DFT results

## one Na adatom on unsupported graphene with a hexagonal hexavacancy, one whole carbon ring taken out
rev-vdW-DF2 on r2SCAN+rVV10 geometries results
remark: the same calculation in r2SCAN+rVV10 missed its lab check
−ΔE_ads at the most stable site, relative to the free atom: 3.45 eV
energy relative to an adatom on the pristine sheet at its deepest site: -2.74 eV

## Si(nPr)Cl3 adsorbed on bare α-MoO3(010), intact molecule, surface coverage 0.77 nm^-2
r2SCAN+rVV10 results
closest-contact distance between adsorbate Si and surface O atoms not bonded to each other: 3.20 Å
largest change in Si-Cl bond length on adsorption: 0.010 Å

## cadmium-doped Hf₀.₅Zr₀.₅O₂ in the polar Pca2_1 phase, Cd on 9.38% of cation sites with compensating V_O on 4.69% of O sites, zero pressure, single Zr₁₅Hf₁₄Cd₃O₆₁ SQS realization, uniform (no nucleation or domain walls) switching via Pbcm with through-plane O displacement past the cations
HSE06 on r2SCAN+rVV10 geometries results
remark: the polar phase is strongly distorted; a more distorted form of the stress-free polar phase is lower
calculated Eg (at the transition state): 4.35 eV

## amorphous SiO2 with 4.1 OH per nm², etch step (*O)SiF3 + HF(g) + HF(g) → *OH + HF(g) + SiF4(g) (HF breaking the last Si-O back bond, with a second HF as the proton's relay; once the site has reacted with 2 HF), at a site where one Si atom starts bonded to F at 1.56, F at 1.57, F at 1.57, O at 1.60 Å, 1.45 nm² cell
rev-vdW-DF2//r2SCAN+rVV10 results
remark: r2SCAN+rVV10 missed its lab check on barriers; a higher saddle may lie on the way; one patch of a glass that a learned potential made; one site of one small amorphous model; the surface is metastable, as it has a lower form
activation barrier relative to the adsorbed state: 0.88 eV
energy of the TS referenced to the separated reactants: -0.02 eV
reverse activation barrier relative to the adsorbed products: 0.77 eV

## pair of neutral Ag and Te atoms in vacuum, lowest-lying electronic state obtained
scalar-relativistic r2SCAN results
E_HOMO at R = 1.4 Å: -5.62 eV
E_HOMO at R = 1.5 Å: -5.44 eV
E_HOMO at R = 1.6 Å: -5.32 eV
E_HOMO at R = 1.8 Å: -5.18 eV
E_HOMO at R = 2 Å: -5.10 eV
E_HOMO at R = 2.2 Å: -5.05 eV

## the gas-phase reaction InH2(OiPr) → InH(OiPr) + H
a collision-limit estimate on ωB97M-V//PBE0-D3(BJ) results
remark: not checked against measurements
log10(k∞,max/s⁻¹) at 200 °C: -16.0
log10(k∞,max/s⁻¹) at 300 °C: -10.4
log10(k∞,max/s⁻¹) at 400 °C: -6.4

## bare monoclinic HfO2(-111), reaction Hf(NMe2)3* → Hf(NMe2)2* + NMe2* (further dissociation; following Hf(NMe2)4 → Hf(NMe2)3* + NMe2*; the grafted Hf is bonded to three O of the surface), 1.31 nm² cell
RPBE//r2SCAN+rVV10 results
remark: not checked against measurements
reaction barrier: 1.60 eV
reverse activation barrier Ea(rev): 0.19 eV

## Cl-adsorbed Al(110) (θ = 13.3 Cl/nm², initially adsorbate-free surface), reaction Cl(g) → Cl(surface), 0.90 nm² supercell
RPBE//r2SCAN+rVV10 results
remark: r2SCAN+rVV10 missed its lab check; a rebuilt layer, which a real surface needn't reach
average reaction energy from zero to this coverage: -3.27 eV

## the gas-phase dissociation Si(GeH3)F3 → Si(GeH3)F2 + F
r2SCAN-D4//ωB97X-D3(BJ) results
remark: not checked against measurements
bond strength (BDE, 0 K): 6.66 eV

## amorphous phase of InGaZnO₄ (3 K/ps quench), Ga atom (bonded to 4 O; 3.60 Å from the defect) at an O vacancy holding one H (charge -1; as H on metal; the missing O was bonded to 3 In; nearest metals In at 1.9 Å, In at 1.9 Å, In at 2.0 Å, Zn at 2.9 Å and Ga at 3.5 Å)
LAK on r2SCAN geometries results
remark: such values missed their lab check; a learned potential made the glass; metals trap two of the electrons, and in HSE06 such forms are almost never as stable as charge +1; includes a lasting rearrangement of the glass
⁷¹Ga quadrupole coupling C_Q (eQV_zz/h): 15.8 MHz

## Mo(CH₃NCH₂)* on Mo(110)
rev-vdW-DF2 results
remark: this method missed its lab check
reaction energy to form it from solid molybdenum and gaseous CH₄, NH₃ and H₂: 1.72 eV

## Ge(111), with one H on each top Ge atom, reaction Ge-H* + MoO2Cl2 → Ge-MoO2Cl* + HCl (ligand exchange on a hydrogen-ended surface), 1.25 nm² cell
r2SCAN+rVV10 results
Mo–Ge distance for the bond formed in the reaction, in the product: 2.57 Å

## amorphous indium-zinc oxide (1:3 In:Zn), Zn atom (bonded to 4 O; to 5 O without the defect; 2.60 Å from the defect) at an O vacancy holding one H (charge +1; as H on metal; the missing O was bonded to 2 In and 2 Zn; nearest metals Zn at 1.8 Å, In at 2.2 Å, In at 2.4 Å, Zn at 2.6 Å and Zn at 3.0 Å)
r²SCAN results
remark: not checked against measurements; a learned potential made the glass; without the cell's charged background, about 0.2 eV higher per unit of positive charge; with the core hole its sign may differ
ΔEB(Zn 1s, initial state) with respect to the pristine-film Zn average: -0.06 eV
initial-state contribution to the Zn 1s binding energy shift, referenced to the same atom with no defect present: 0.23 eV

## YF3(010), reaction Y(OCH3)3* → Y vacancy + Y(OCH3)3(g) at a top Y atom (originally bonded to 8 F), 1.66 nm² cell
rev-vdW-DF2//r2SCAN+rVV10 results
remark: not checked against measurements; a state may be metastable
desorption energy of the volatile etch product: 5.41 eV

## gaseous GeH3(OSiMe3), name: (trimethylsiloxy)germane
binary-encounter-Bethe (BEB) theory on Hartree-Fock orbitals with an ωB97M-V threshold results
remark: not checked against measurements
total electron-impact ionization cross section at 70 eV: 17.1 Å²
total electron-impact ionization cross section at 100 eV: 16.6 Å²
total electron-impact ionization cross section at 200 eV: 13.0 Å²
total electron-impact ionization cross section at 500 eV: 7.56 Å²
total electron-impact ionization cross section at 1000 eV: 4.56 Å²

## gas-phase dissociation InH3(NCMe)⁺ (in loosely held pieces) → InH2(NCMe) + H⁺, NCMe: acetonitrile
ωB97M-V//ωB97X-D3(BJ) results
remark: not checked against measurements
0 K dissociation energy: 8.17 eV

## isolated Hf atom on a suspended pristine 1H-MoSe₂ monolayer
r2SCAN+rVV10 results
remark: this method missed its lab check; a lower state that displaces an atom of the sheet isn't counted
−ΔE_ads at the most stable site, relative to the free atom: 3.68 eV
energy at the most stable site relative to bulk Hf: 3.01 eV

## clean Si(001)-(2×1) surface with a nearby Sn atom in the nearest equivalent top site without a bond to the reaction site, reaction SiH3CH3(g) → SiH2CH3* + H* (dissociative adsorption) at the two atoms of one dimer (bare Si and bare Si), 2.36 nm² supercell
transition-state theory on HSE06-D3(BJ)//r2SCAN+rVV10 results
remark: r2SCAN+rVV10 missed its lab check on barriers
base-10 logarithm of the per-site rate (s⁻¹, per free site) of barrier crossing from the gas at 1 Torr and 400 °C: 4.0
base-10 logarithm of the per-site rate (s⁻¹, per free site) of barrier crossing from the gas at 1 Torr and 600 °C: 3.6
base-10 logarithm of the per-site rate (s⁻¹, per free site) of barrier crossing from the gas at 1 Torr and 800 °C: 3.4
base-10 logarithm of the per-site rate (s⁻¹, per free site) of barrier crossing from the gas at 1 Torr and 1000 °C: 3.2
log10(k/s⁻¹) from the adsorbed state at 400 °C: 9.3
log10(k/s⁻¹) from the adsorbed state at 600 °C: 10.0

## bcc Mo(110) / AlAu2-terminated P21/m AuAl(101) junction, layers listed bottom to top, 13:3 commensurate supercell, up to 1.7% strain, close-packed directions misaligned by 6° between successive crystals
PBEsol + Landauer transport results
remark: the same calculation in r2SCAN missed its lab check on sharp joins of pure metals; an idealized interface; may not be converged; a lower structure may exist
AR: 2.22 fΩ m²
average probability that an electron coming from the lower Mo is reflected: 75.3 %
R̄ for electrons incident from the upper AuAl: 53.7 %
ballistic Landauer conductance per unit area: 0.2909 ×10¹⁵ S/m²

## one N2 molecule on free-standing monolayer h-BN with a triangular nine-atom hole (six B and three N) whose 9 rim atoms each carry one H, at the top of the permeation barrier
r2SCAN+rVV10 results
remark: a lower path may be missing
out-of-plane distance of the mass center from the middle plane of the sheet: 0.00 Å
lateral COM distance from the defect centre: 0.43 Å
acute angle between the molecule's axis and the sheet's normal: 27 degrees
molecular Bader charge: -0.01 e
minimum distance between N of the molecule and H of the sheet: 2.44 Å
N-N bond length in the molecule: 1.100 Å

## Si–Si bond rupture in aqueous medium with HF₂⁻ as the etching species (silicon represented by the cluster Si(SiH₃)(OH)₂–SiH₃), associative pathway, 3 additional explicit waters, etchant concentration 1 mol/L
PBE0-D3(BJ)/SMD//B3LYP-D4 results
remark: this method missed its lab check; the change with temperature is unreliable
log10 k (Eyring, per bond, k in s⁻¹, 80 °C, 1 M etchant): 3.5

## the reaction Co(Me-amd)* → Co(CH3NC(CH3)NCH2)* + H* on Al/Co-terminated CoAl(110), Me-amd: N,N'-dimethylacetamidinate
rev-vdW-DF2 results
remark: this method puts whole depositions too far uphill; the program warned about an electronic state
ΔE of reaction with adsorbates at infinite separation: -0.75 eV

## SiO₂-covered Si(111), Si atom (bonded to 4 O at 1.58 to 1.65 Å; 3.1 Å from the defect's centre; 4.7 Å into the amorphous SiO2 from the interface) at interstitial H (charge +1; 5.1 Å into the amorphous SiO2 from the interface) in a stack
r2SCAN ΔSCF on HSE06 geometries results
remark: atoms' shifts narrowly missed their lab check; one small model of the interface; the frozen core made Si's shifts 12% too large in test molecules; includes this model's interface dipole
ΔEB(Si 2p) referenced to the mean EB inside the Si without the defect: 4.68 eV

## polar orthorhombic (Pca21) Hf0.5Zr0.5O2 with Te on 12.5% of the cation sites, stress-free, one quasi-random Hf14Zr14Te4O64 cell, lowest unconstrained path found for polarization reversal in 32 formula units
r2SCAN+rVV10 results
average volume per cation in the transition-state structure: 34.26 Å³
calculated Eg (at the transition state): 3.33 eV

## gaseous SnEt2, name: diethyltin
ωB97X-D3(BJ) results
Hirshfeld partial charge on tin: 0.32 e
Hirshfeld charge on each ethyl group: -0.16 e

## wurtzite AlN, C substituting for N (C_{N}), net spin moment: 0 μB for charge +3, 1 μB for charge +2
HISS results
remark: one charge is never the lowest (negative U); a lower electronic state was found; the spin is unsure; such values missed their lab check
Eem^vert (e⁻ capture, initial q = +3): 4.14 eV
optical ionization energy (vertical) for hole detrapping from charge +3: 2.48 eV

## BaGa₂H₂ [P3̄m1], crystal structure from r2SCAN
HSE06 results
remark: its Fermi surface is small, so slight doping could change this greatly
(ρ₀λ)_a, constant mean free path: 237 ×10⁻¹⁶ Ω m²
ρ₀λ product along c (constant mean free path approximation): 336 ×10⁻¹⁶ Ω m²
constant-mean-free-path ρλ (harmonic mean over the three principal axes): 263 ×10⁻¹⁶ Ω m²

## Zn-Zr co-doped wurtzite GaN with 8.33% Zn and 8.33% Zr on the cation sites, (0001) film, in-plane biaxial strain -2%, a single quasi-random Ga₄₀Zn₄Zr₄N₄₈ configuration
r2SCAN+rVV10 results
Q_Bader(Ga), mean: 1.66 e
Q_Bader(Zn), mean: 1.12 e
Q_Bader(Zr), mean: 2.28 e
Q_Bader(N), mean: -1.67 e

## nitrogen incorporated in place of oxygen in an amorphous Ga-Zn-O network (Ga-to-Zn ratio of 2 to 1), originally four-coordinate O site, 1.94 Å to Ga, 1.97 Å to Zn, 1.98 Å to Zn, 2.13 Å to Ga
HSE06 results
remark: a learned potential made the glass; not checked against measurements, and a related check on crystals missed; one site in one model
transition level ε(+1/−1) measured from the VBM: 1.17 eV

## ligand-transfer intermediate in the gas-phase reaction CuI + Zn(C₂H₅)₂ → Cu(C₂H₅) + Zn(C₂H₅)I, singlet spin state, has both the bonds the reaction breaks and those it forms, lies off the path
ωB97X-D3(BJ) results
copper–iodine distance for the bond that the reaction cleaves: 2.43 Å
Mayer bond order (MBO) of the Cu–I bond cleaved during the reaction: 0.82
zinc–carbon distance for the bond that the reaction cleaves: 2.21 Å
Mayer bond order (MBO) of the Zn–C bond cleaved during the reaction: 0.52
Cu–C distance (bond formed in the reaction): 2.04 Å
Mayer bond order (MBO) of the Cu–C bond created during the reaction: 0.56

## pair of neutral He and Zr atoms in vacuum, lowest-lying electronic state obtained
scalar-relativistic r2SCAN results
energy gap between the two lowest electronic configurations found at 2.4 Å: 0.21 eV

## amorphous In-Ga-Zn oxide (In:Ga:Zn = 3:2:1), In atom (bonded to 5 O; 3.87 Å from the defect) at an O vacancy (charge 0; the missing O was bonded to 2 In and 2 Ga; nearest metals In at 2.1 Å, In at 2.1 Å, Ga at 2.1 Å, Ga at 2.4 Å and In at 3.5 Å)
HSE06 on r2SCAN geometries results
remark: such values missed their lab check, which had only other elements; a learned potential made the glass
¹¹⁵In NQCC (C_Q): 296 MHz